Ba3B2N4 (P212121); r2SCAN; modulus of rigidity (G): 23 GPa; E: 61 GPa